Simulation summary

Zn2SeTe (R3m), -2% uniaxial strain along [0001] | PBE0@PBE | calculated band gap: 2.16 eV [measured: unstrained ZnSe0.5Te0.5 (alloy, F-43m): band gap = 2.12 eV]
AlGa2N3 (Cc) | GGA-PBEsol (remark: doubtful: it includes the strain energy of another functional's geometry) | formation energy: -0.82 eV/atom